Ga5N2AsSb2 (R3m) was studied in vdW-DF, where its calculated energy band gap equals 0.00 eV. Experiment gives InS (Pnnm) a band gap of 2.07 eV (β, orthorhombic, indirect). InS (Pnnm) was studied in PBEsol (remark: doubtful: it relaxed to a cell whose proportions differ from the given one's by over 8%), where its calculated energy band gap equals 0.77 eV. ordered InAs0.25P0.25Sb0.5 (Cm) (+1.2% shear, axes [010] and [100]) was studied in optB88-vdW, where its E_strain equals 0.239 meV/atom and its τ equals 0.198 GPa. LuInTa2O8 (Cm) was studied in SCAN+rVV10, where its calculated energy band gap equals 4.39 eV. Within vdW-DF, Sc2TiCo3 (P2/m) is found to have a density of electronic states g(E) within roughly 0.4 eV on either side of the Fermi level of 0.657 states/eV per atom, a DOS spin polarization near EF of 13.99 % and a maximum atom-resolved spin moment of 0.544 μ_B. ordered Sr0.25Ca0.75S (P4/mmm) was studied in HSE06 (remark: without LO-TO splitting), where its highest Γ-point phonon frequency equals 290 cm⁻¹. ordered Cd0.6Hg0.4Se0.2Te0.8 (R3m) ((10-10) plane strained biaxially by -2.4%, remaining dimensions unchanged) was studied in SevenNet-0 (machine-learned potential) (remark: without LO-TO splitting), where its highest Γ-point phonon frequency equals 156 cm⁻¹. Within PBEsol, TiSiC2 (P-4m2) (+0.8% axial strain in the [100] direction) is found to have a mean atomic volume of 11.7 Å3/atom. Within PBEsol, Cu2SiS3 (Cmc2_1) (+2% axial strain in the [100] direction) is found to have a wavenumber of the lowest-lying optical phonon at the Brillouin zone centre (negative if imaginary) of 65.92 cm⁻¹, an average ε∞ of 9.120 and a n∞ (orientational average) of 3.020. Sr4ZnAl (P4/mmm) was studied in PBEsol, where its mean atomic volume equals 35.9 Å3/atom. Within TPSS, TaSi (Pnma) is found to have a density of electronic states g(E) within roughly 0.2 eV on either side of the Fermi level of 0.514 states/eV per atom. AuAgF6 (R-3) was studied in BEEF-vdW (remark: doubtful: it relaxed to a cell whose proportions differ from the given one's by over 8%), where its wavenumber of the lowest-lying optical phonon at the Brillouin zone centre (negative if imaginary) equals 72.69 cm⁻¹. Al2TaC3 (P-3m1) (+2% biaxial strain in the (10-10) plane, other dimensions held) was studied in PBEsol, where its wavenumber of the lowest-lying optical phonon at the Brillouin zone centre (negative if imaginary) equals 35.09 cm⁻¹. Within r2SCAN, Ag2Rh5 (I4/mmm) (+3% axial strain in the [001] direction) is found to have an average lateral strain of -0.829 %. Ca3Al2O6 (I4/mmm) was studied in HSE06, where its calculated energy band gap equals 4.21 eV. Ba3Ti2S6 (I4/mmm) ((001)-plane biaxial strain: -1%) was studied in rev-vdW-DF2, where its density of electronic states g(E) within roughly 0.4 eV on either side of the Fermi level equals 0.626 states/eV per atom, its DOS spin polarization near EF equals 7.80 % and its maximum atom-resolved spin moment equals 0.103 μ_B. ordered Mg0.5Zn0.5O (P3m1) was studied in r2SCAN, where its mean atomic volume equals 11.8 Å3/atom. Within PET-MAD-S 1.6 (machine-learned potential), In2Ga3NAs4 (R3m) is found to have a c44 of 31.77 GPa, a Poisson's ratio νH in the Hill approximation of 0.270, a Vickers hardness HV from an empirical formula of 5.626 GPa, a polycrystalline longitudinal elastic wave velocity vl of 4.593 km/s, a S-wave velocity of the polycrystalline material of 2.578 km/s and a Debye temperature from elastic constants of 303.5 K. Within PBEsol, CaTeF6 (C2/m) is found to have a mean Ca-site bond distance (CN = 6) of 2.247 Å. In the lab, unstrained BAs (F-43m) shows a smallest direct gap of 4.12 eV (298 K, ellipsometry). Within GLLB-SC, wurtzite BAs (P63mc) (-0.5% biaxial strain in the (10-10) plane) is found to have a calculated direct band gap of 2.527 eV. Within PBEsol, Ta2NbC2Si (I4mm) is found to have a bulk elastic modulus of 209 GPa. Within PET-OMat-S+D3(BJ) (machine-learned potential), AlTe (R-3m) is found to have an E_f of -0.29 eV per atom. Within PET-MAD-S 1.6 (machine-learned potential), CsCl-type FeSi ((001)-plane biaxial strain: +3%) is found to have a wavenumber of the lowest-lying optical phonon at the Brillouin zone centre (negative if imaginary) of 309.7 cm⁻¹. Within r2SCAN, HfZrNiS4 (Cm) (remark: doubtful: the gap is so narrow that the bands may be inverted) is found to have a hole effective mass mh* harmonically averaged over directions of 0.438 mₑ.